Calculated properties

Compound, Symmetry, Theory, Result
Fe₂MnAs, Fm3̄m, DFT-r2SCAN, highest magnetic moment on any atom 3.01 Bohr magnetons; saturation magnetisation μ_0M_s 0.00 T; absolute DOS spin polarization at E_F 0.0 %; energy change from FM to the most stable non-FM ordering -35 meV per magnetic atom
CrHo₂O₆, C2/c, DFT-r2SCAN, bulk modulus (K) 134 GPa; shear modulus 36 GPa; elastic modulus (E) 99 GPa
HfHgCl₄, C2/c, optB86b-vdW, cell volume per atom 30.9 Å^3/atom
Pd2SnPo, P-6m2, DFT-r2SCAN, cell volume per atom 22.0 Å^3/atom